First-principles data

- In₂CdPd₉ (space group P3̄m1, No. 164): r²SCAN+rVV10 density of electronic states g(E) within roughly 0.4 eV on either side of the Fermi level 0.775 states/eV per atom
- Hg3Ga3SbAs2Te3 (space group Cm): HSE density of electronic states g(E) within roughly 0.4 eV on either side of the Fermi level 0.047 states/eV per atom